DFT results

Sr2As [I4/mmm], Ge substituting for As, 1 in 10; r2SCAN meta-GGA (remark: doubtful: the cells may be in different spin or electronic states, so their differences needn't come from the stated change); substitution energy 1.2 eV
SrRh4P3 [P4/mmm], Se substituting for P (4-fold site), 1 in 12; r2SCAN+SOC; substitution energy 0.7 eV
delafossite AgAlO2 [No. 166], arsenic at the aluminum position, on 1 of 16 sublattice sites; DFT-LDA (remark: doubtful: it includes the strain energy of another functional's geometry); substitution energy 6.8 eV
MgFe2O4 [P2/m], Sn substituting for Fe, 1 in 8; r2SCAN meta-GGA; substitution energy 1.3 eV
rhombohedral Cu3NbS3Se [No. 160], cobalt at the copper position, on 1 of 12 sublattice sites; r2SCAN+rVV10 (remark: doubtful: it includes the strain energy of another functional's geometry); substitution energy 0.2 eV
ZrTe [P-6m2], W substituting for Zr, 1 in 18; r2SCAN meta-GGA; substitution energy 4.6 eV
cubic Nb3Cr3C [No. 227], hafnium at the niobium position, on 1 of 12 sublattice sites; r2SCAN meta-GGA; substitution energy 0.0 eV
orthorhombic SnSi3CGe3 [No. 25], boron at the carbon position, on 1 of 4 sublattice sites; PET-MAD-S 1.6 (machine-learned potential); substitution energy -1.1 eV
orthorhombic ZrNbO4F [No. 17], tantalum at the zirconium position, on 1 of 4 sublattice sites; r2SCAN meta-GGA; substitution energy 3.6 eV
orthorhombic SrLaCuTe3 [No. 63], zinc at the copper position, on 1 of 6 sublattice sites; r2SCAN+SOC (remark: doubtful: it includes the strain energy of another functional's geometry); substitution energy 0.4 eV
tetragonal Fe2AlB2 [No. 127], lead at the aluminum position, on 1 of 6 sublattice sites; DFT-LDA (remark: doubtful: it includes the strain energy of another functional's geometry); substitution energy 5.6 eV
hexagonal LaAlGe [No. 194], indium at the aluminum position, on 1 of 12 sublattice sites; r2SCAN+SOC; substitution energy 0.3 eV
tetragonal Ir2Zn2Ga [No. 127], tin at the zinc position, on 1 of 12 sublattice sites; r2SCAN+SOC (remark: doubtful: it includes the strain energy of another functional's geometry); substitution energy 0.6 eV
tetragonal SrLa2Ag [No. 99], yttrium at the strontium position, on 1 of 8 sublattice sites; PET-OMAD-S (machine-learned potential) (remark: doubtful: it relaxed to a cell whose proportions differ from the given one's by over 8%); substitution energy 0.1 eV
Ti3SiC [Cmcm], Zr substituting for Ti (14-fold site), 1 in 18; DFT-LDA (remark: doubtful: it includes the strain energy of another functional's geometry); substitution energy 0.3 eV
trigonal HfZrSn2Se8 [No. 156], antimony at the tin position (site 1 of 2), on 1 of 6 sublattice sites; r2SCAN+D3(BJ); substitution energy 0.9 eV